Simulation summary

## bare NiAl(110), O atom (in Cl3MoO; bonded to Mo, and to Al of the surface) of reacted MoOCl4 (split into Cl3MoO (on Al and Ni) and Cl (on Al and Ni)), coverage 1.08 per nm²
PBEsol ΔSCF on r²SCAN+rVV10 geometries results
remark: not checked against measurements; other products may be lower
core-level O 1s binding-energy shift (relative to O bonded to Mo in gaseous MoOCl4, after adding the adsorbate-free surface's work function): -3.98 eV

## hydrogen-terminated silicon (111) with one hydrogen atom on each outermost silicon atom, O atom (in Cl2HMoO2; bonded to Mo, and to 2 Si of the surface) of reacted MoO2Cl2 (split into Cl2MoO (on H and Si) and O (on Si)), surface concentration Γ = 0.87 nm⁻²
HSE06 ΔSCF on r²SCAN+rVV10 geometries results
remark: not checked against measurements; other products may be lower
core-level O 1s binding-energy shift (relative to O bonded to Mo in gaseous MoO2Cl2): -1.94 eV

## quartz (SiO2) [P3221], Va(Si) center, charge 0, atom: O with 2 O at 1.45 to 1.46 Å, part of the defect
PBEsol ΔSCF on r²SCAN geometries results
remark: such values missed their lab check; less sure, as charge may have moved towards the hole
core-level O 1s binding-energy shift (relative to the perfect crystal): 2.84 eV

## amorphous InGaZnO4, O atom (neighbours Ga at 1.85 Å (which has 4 O), In at 2.15 Å (6 O), In at 2.37 Å (4 O), In at 2.44 Å (4 O); 3.06 Å from the defect) at an O vacancy (charge 0; the missing O was bonded to 2 In and 1 Zn; nearest metals In at 1.7 Å, In at 2.0 Å, Zn at 2.6 Å, Ga at 3.4 Å and Ga at 3.7 Å)
HSE06 ΔSCF on r²SCAN geometries results
remark: not checked against measurements; a learned potential made the glass
core-level O 1s binding-energy shift (relative to its element's mean in the defect-free film): -0.72 eV

## orthorhombic Hf0.5Zr0.5O2(100) on amorphous SiO2, O atom (bonded to 2 Hf at 2.13 to 2.20 Å and 2 Zr at 2.13 to 2.27 Å; 5.3 Å into the orthorhombic Hf0.5Zr0.5O2 from the interface) in a stack
PBEsol ΔSCF on HSE06 geometries results
remark: atoms' shifts narrowly missed their lab check; one small model of the interface; the alloy is an ordered stand-in
core-level O 1s binding-energy shift (relative to the mean line inside the orthorhombic Hf0.5Zr0.5O2): 0.28 eV
initial-state part of the O 1s shift (relative to the mean line inside the orthorhombic Hf0.5Zr0.5O2): 0.23 eV
final-state (screening) part of the O 1s shift (relative to the mean line inside the orthorhombic Hf0.5Zr0.5O2): 0.05 eV

## Ru(0001), with a full layer of H in fcc hollows, O atom (in HO2; bonded to O, and to 2 Ru of the surface) of reacted O2 (turned into HO2 (with H from the slab, on Ru)), coverage 0.99 per nm²
RPBE ΔSCF on r²SCAN+rVV10 geometries results
remark: not checked against measurements; other products may be lower
core-level O 1s binding-energy shift (relative to O bonded to 2 H in gaseous H2O, after adding the adsorbate-free surface's work function): -3.74 eV

## non-crystalline Ga-Zn oxide of metal composition Ga:Zn = 2:1, hydroxyl's O at interstitial H (charge -1; with two electrons trapped on metals)
LAK ΔSCF on r²SCAN geometries results
remark: a learned potential made the glass; without the cell's charged background, about 0.2 eV higher per unit of positive charge; most sites include a lasting rearrangement of the glass; most sites are probably less stable than at charge +1
core-level O 1s binding-energy shift (relative to its element's mean in the defect-free film, mean over 6 sites): 1.15 eV
core-level O 1s binding-energy shift (relative to its element's mean in the defect-free film, lowest of 6 sites): 0.61 eV
core-level O 1s binding-energy shift (relative to its element's mean in the defect-free film, highest of 6 sites): 1.65 eV

## bilayer of a-ZrO2 on top of a-Al2O3, O atom (bonded to 3 Al at 1.73 to 2.00 Å; 4.0 Å from the defect's centre; 2.6 Å into the amorphous Al2O3 from the interface) at interstitial H (charge -1; 0.3 Å into the amorphous ZrO2 from the interface) in a stack
HSE06 ΔSCF results
remark: atoms' shifts narrowly missed their lab check; one small model of the interface; includes this model's interface dipole
core-level O 1s binding-energy shift (relative to the mean line inside the amorphous ZrO2 without the defect): 0.16 eV

## beta-Ga2O3 [C2/m], W on Ga's site, charge +3, on the Ga site with 6 O at 1.94 to 2.07 Å, atom: O with 1 W at 1.86 Å and 2 Ga at 1.94 to 2.19 Å, 1.9 Å from the defect
HSE06 ΔSCF on r²SCAN geometries results
remark: such values missed their lab check
core-level O 1s binding-energy shift (relative to the same site in the perfect crystal): 2.32 eV
core-level O 1s binding-energy shift (relative to the mean over O's sites in the perfect crystal): 2.09 eV

## hydroxylated wurtzite ZnO(0001), with 5.6 bridging OH per nm², O atom (in ClMoO2; bonded to Mo) of the adsorbed product of the step O-H* + MoO2Cl2 → O-MoO2Cl* + HCl, coverage 0.92 per nm²
PBEsol ΔSCF on r²SCAN+rVV10 geometries results
remark: not checked against measurements; the slab has an unscreened polarization field; the product may have lower forms; less sure, as electrons probably drifted into a level that the hole pulls down
core-level O 1s binding-energy shift (relative to O bonded to Mo in gaseous MoO2Cl2): -4.38 eV

## bilayer of a-Al2O3 on top of a-InGaZn4O7, O atom (bonded to 2 Al at 1.84 to 1.94 Å and 2 Zn at 2.04 to 2.09 Å; 3.1 Å from the defect's centre; 0.1 Å into the amorphous Al2O3 from the interface) at C on O's site with added H (charge 0; spin moment 1 μB; 1.4 Å into the amorphous InGaZn4O7 from the interface) in a stack
HSE06 ΔSCF results
remark: atoms' shifts narrowly missed their lab check; one small model of the interface; the mean of any spin-split line; includes a wider rearrangement of the stack; a lower structure may be missing
core-level O 1s binding-energy shift (relative to the same atom without the defect): -0.06 eV

## zircon-type ZrSiO4, Va(Si)-Va(O), charge -2, atom: O with 2 Zr at 1.97 to 1.98 Å, 1.8 Å from the defect
PBEsol ΔSCF on r²SCAN geometries results
remark: such values missed their lab check
core-level O 1s binding-energy shift (relative to the perfect crystal): -2.25 eV

## orthorhombic HfO2(100) on amorphous Al2O3, O atom (bonded to 3 Hf at 2.04 to 2.15 Å; 5.8 Å into the orthorhombic HfO2 from the interface) in a stack
PBEsol ΔSCF on HSE06 geometries results
remark: atoms' shifts narrowly missed their lab check; one small model of the interface
core-level O 1s binding-energy shift (relative to the mean line inside the orthorhombic HfO2): -0.15 eV
initial-state part of the O 1s shift (relative to the mean line inside the orthorhombic HfO2): -0.12 eV
final-state (screening) part of the O 1s shift (relative to the mean line inside the orthorhombic HfO2): -0.03 eV

## SiO2 on Si(001) (model 2), O atom (bonded to 2 Si at 1.64 to 1.71 Å with an angle of 134°; 2.8 Å from the defect's centre; 2.1 Å into the Si from the interface) at a regular Si-Si bond with added H (charge +1; 1.9 Å into the Si from the interface) in a stack
PBEsol ΔSCF on HSE06 geometries results
remark: atoms' shifts narrowly missed their lab check; one small model of the interface; includes this model's interface dipole
core-level O 1s binding-energy shift (relative to the mean line inside the amorphous SiO2 without the defect): -0.84 eV
initial-state part of the O 1s shift (relative to the mean line inside the amorphous SiO2 without the defect): 0.89 eV
final-state (screening) part of the O 1s shift (relative to the mean line inside the amorphous SiO2 without the defect): -1.73 eV

## bilayer of a-Al2O3 on top of a-InGaZnO4, O atom (bonded to 1 Ga at 1.89 Å, 2 Zn at 2.05 to 2.06 Å and 1 In at 2.29 Å; 2.5 Å from the defect's centre; 5.7 Å into the amorphous InGaZnO4 from the interface) at an O vacancy (charge 0; 6.4 Å into the amorphous InGaZnO4 from the interface) in a stack
PBEsol ΔSCF on HSE06 geometries results
remark: atoms' shifts narrowly missed their lab check; one small model of the interface
core-level O 1s binding-energy shift (relative to the same atom without the defect): 0.30 eV
initial-state part of the O 1s shift (relative to the same atom without the defect): 0.56 eV
final-state (screening) part of the O 1s shift (relative to the same atom without the defect): -0.26 eV

## hydroxylated α-Al2O3(0001) (15.3 bridging OH/nm²), O atom (in CH4AlO; bonded to H and Al; accepting an H bond from O) of the adsorbed product of the step O-AlMe2* + H2O → O-AlMe(OH)* + CH4 (earlier: AlMe3 monomer binds at O-H and loses Me as CH4), surface concentration Γ = 0.73 nm⁻²
HSE06 ΔSCF on r²SCAN+rVV10 geometries results
remark: not checked against measurements; the product may have lower forms
core-level O 1s binding-energy shift (relative to O bonded to 2 H in gaseous H2O): -4.73 eV

## non-crystalline In-Zn oxide of metal composition In:Zn = 1:1, O atom (neighbours Zn at 2.01 Å (which has 4 O), Zn at 2.05 Å (4 O), In at 2.18 Å (6 O), In at 2.19 Å (6 O)), quenched structure 1, no defects
r²SCAN ΔSCF results
remark: not checked against measurements; a learned potential made the glass
core-level O 1s binding-energy shift (relative to its element's mean in the defect-free film): -0.24 eV

## amorphous oxide with a metal composition of In:Ga:Zn = 1:3:2, O atom (neighbours Zn at 1.87 Å (which has 4 O), Zn at 1.97 Å (4 O), In at 2.03 Å (5 O); 3.18 Å from the defect) at an O vacancy (charge +2; the missing O was bonded to 2 In and 2 Zn; nearest metals In at 2.0 Å, In at 2.2 Å, Zn at 2.7 Å, Zn at 3.2 Å and Zn at 3.7 Å)
HSE06 ΔSCF on r²SCAN geometries results
remark: not checked against measurements; a learned potential made the glass; without the cell's charged background, about 0.2 eV higher per unit of positive charge
core-level O 1s binding-energy shift (relative to its element's mean in the defect-free film): -0.68 eV

## bilayer of a-HfO2 on top of a-SiO2, O atom (bonded to 2 Si at 1.63 Å with an angle of 130°; 0.1 Å into the amorphous HfO2 from the interface) in a stack
PBEsol ΔSCF on HSE06 geometries results
remark: atoms' shifts narrowly missed their lab check; one small model of the interface
core-level O 1s binding-energy shift (relative to the mean line inside the amorphous HfO2): 1.34 eV
initial-state part of the O 1s shift (relative to the mean line inside the amorphous HfO2): 0.10 eV
final-state (screening) part of the O 1s shift (relative to the mean line inside the amorphous HfO2): 1.24 eV

## non-crystalline HfO2 on top of a single WS2 monolayer, O atom (bonded to 2 Hf at 1.94 to 1.99 Å with an angle of 110°; 0.0 Å from the defect's centre; 1.2 Å into the amorphous HfO2 from the interface) at an O dangling bond (backed by two Hf) (charge -1; 1.2 Å into the amorphous HfO2 from the interface) in a stack
r²SCAN ΔSCF on HSE06+D3(BJ) geometries results
remark: atoms' shifts narrowly missed their lab check; one small model of the interface
core-level O 1s binding-energy shift (relative to the mean line inside the amorphous HfO2 without the defect): -0.93 eV

## bare, unpassivated (-111) surface of the monoclinic polymorph of HfO2, O atom (in ClMoO2; bonded to Mo, and to Hf of the surface; O-Mo 1.72 Å, O-surface Hf 2.29 Å) of the adsorbed product of the step MoO2Cl2 → MoO2Cl* + Cl*, surface concentration Γ = 0.76 nm⁻²
PBEsol ΔSCF on r²SCAN+rVV10 geometries results
remark: not checked against measurements; the product may have lower forms
core-level O 1s binding-energy shift (relative to O bonded to Mo in gaseous MoO2Cl2): -1.46 eV

## amorphous oxide with a metal composition of In:Ga:Zn = 3:1:2, O atom (neighbours Zn at 1.95 Å (which has 4 O), Ga at 1.96 Å (5 O), Zn at 1.97 Å (4 O), Zn at 2.07 Å (4 O)), quenched structure 7, no defects
HSE06 ΔSCF on r²SCAN geometries results
remark: not checked against measurements; a learned potential made the glass
core-level O 1s binding-energy shift (relative to its element's mean in the defect-free film): 0.55 eV

## HfO2/SiO2 on Si0.75Ge0.25(001) strained to Si, O atom (bonded to 2 Si at 1.64 Å with an angle of 147°; 1.6 Å from the defect's centre; at the Si0.75Ge0.25/SiO2 interface at the channel's lower face) at a Si dangling bond (backed by two Ge and one O) (charge 0; spin moment 1 μB; 0.4 Å into the Si0.75Ge0.25 from the Si0.75Ge0.25/SiO2 interface at the channel's lower face) in a stack
r²SCAN ΔSCF on HSE06 geometries results
remark: atoms' shifts narrowly missed their lab check; one small model of the interface; the alloy is an ordered stand-in; the mean of any spin-split line
core-level O 1s binding-energy shift (relative to the same atom without the defect): -0.11 eV

## HfO2/SiO2 on Si(001) (model 2), O atom (bonded to 1 Si at 1.60 Å and 1 Hf at 1.94 Å with an angle of 104°; 0.5 Å into the amorphous SiO2 from the SiO2/HfO2 interface nearest the channel's upper face) in a stack
HSE06 ΔSCF results
remark: atoms' shifts narrowly missed their lab check; one small model of the interface
core-level O 1s binding-energy shift (relative to the mean line inside the amorphous SiO2 on the channel's upper face): -1.24 eV

## amorphous In-Zn oxide (In:Zn = 1:3), O atom (neighbours Zn at 1.92 Å (which has 3 O), Zn at 2.05 Å (4 O), Zn at 2.06 Å (4 O), In at 2.18 Å (5 O); 2.78 Å from the defect) at an O vacancy (charge +2; the missing O was bonded to 4 Zn; nearest metals Zn at 2.4 Å, Zn at 2.5 Å, Zn at 2.5 Å, Zn at 2.6 Å and Zn at 2.8 Å)
HSE06 ΔSCF on r²SCAN geometries results
remark: not checked against measurements; a learned potential made the glass; without the cell's charged background, about 0.2 eV higher per unit of positive charge
core-level O 1s binding-energy shift (relative to its element's mean in the defect-free film): 0.62 eV

## amorphous SiO2 on amorphous InGaZnO4, O atom (bonded to 1 H at 1.00 Å, 1 Si at 1.68 Å and 1 Ga at 2.15 Å; bonded to the added H; 0.6 Å into the amorphous InGaZnO4 from the interface) at interstitial H (charge +1; at the interface) in a stack
PBEsol ΔSCF on HSE06 geometries results
remark: atoms' shifts narrowly missed their lab check; one small model of the interface; includes a wider rearrangement of the stack
core-level O 1s binding-energy shift (relative to the mean line inside the amorphous InGaZnO4 without the defect): 1.78 eV
initial-state part of the O 1s shift (relative to the mean line inside the amorphous InGaZnO4 without the defect): 0.44 eV
final-state (screening) part of the O 1s shift (relative to the mean line inside the amorphous InGaZnO4 without the defect): 1.34 eV

## amorphous In-Ga-Zn oxide (In:Ga:Zn = 1:1:2), O atom (neighbours Ga at 1.92 Å (which has 4 O), Ga at 1.99 Å (4 O), In at 2.10 Å (5 O), Zn at 2.32 Å (4 O); 3.8 Å from the defect) at an O vacancy (charge +2; the missing O was bonded to 2 Ga and 1 Zn; nearest metals Zn at 1.9 Å, Ga at 2.2 Å, Zn at 2.5 Å, Zn at 2.6 Å and Ga at 2.9 Å)
r²SCAN ΔSCF results
remark: not checked against measurements; a learned potential made the glass; includes a lasting rearrangement of the glass; without the cell's charged background, about 0.2 eV higher per unit of positive charge
core-level O 1s binding-energy shift (relative to its element's mean in the defect-free film): 1.07 eV

## amorphous oxide with a metal composition of In:Ga:Zn = 1:2:1, O atom (neighbours Ga at 1.87 Å (which has 4 O), Ga at 2.07 Å (5 O), Zn at 2.20 Å (5 O), In at 2.21 Å (5 O); 3.01 Å from the defect) at interstitial H (charge -1; as H on metal; nearest metals Zn at 1.6 Å, In at 2.2 Å, Ga at 2.2 Å, Ga at 3.3 Å and Zn at 3.6 Å)
r²SCAN ΔSCF results
remark: not checked against measurements; a learned potential made the glass; usually not the lowest form at this charge; includes a lasting rearrangement of the glass; without the cell's charged background, about 0.2 eV higher per unit of positive charge
core-level O 1s binding-energy shift (relative to its element's mean in the defect-free film): 0.03 eV

## amorphous In-Ga-Zn oxide (In:Ga:Zn = 2:1:1), O atom (neighbours Zn at 2.04 Å (which has 4 O), In at 2.18 Å (5 O), In at 2.20 Å (5 O), In at 2.25 Å (6 O)), defect-free, quenched sample 3
HSE06 ΔSCF on r²SCAN geometries results
remark: not checked against measurements; a learned potential made the glass
core-level O 1s binding-energy shift (relative to its element's mean in the defect-free film): 0.13 eV

## a-HfO2 between two TiN(001) contacts (5.2 extra O/nm²), O atom (bonded to 4 Hf at 2.19 to 2.32 Å; 3.4 Å from the defect's centre; 4.9 Å into the amorphous HfO2 from the electrode's outer plane) at N on O's site (2.1 Å into the amorphous HfO2 from the electrode's outer plane) in a stack
LAK ΔSCF on r²SCAN geometries results
remark: atoms' shifts narrowly missed their lab check; one small model of the interface; the stack has a lower, rebuilt form
core-level O 1s binding-energy shift (relative to the same atom without the defect): -0.16 eV

## amorphous oxide with a metal composition of In:Ga:Zn = 2:1:2, O atom (neighbours Ga at 1.93 Å (which has 4 O), Zn at 1.98 Å (4 O), Zn at 1.99 Å (5 O), In at 2.17 Å (6 O); 2.52 Å from the defect) at an O vacancy (charge 0; the missing O was bonded to 1 In, 1 Ga and 2 Zn; nearest metals Zn at 1.5 Å, Ga at 1.7 Å, In at 1.9 Å, Zn at 2.6 Å and Zn at 3.6 Å)
LAK ΔSCF on r²SCAN geometries results
remark: not checked against measurements; a learned potential made the glass
core-level O 1s binding-energy shift (relative to its element's mean in the defect-free film): 0.13 eV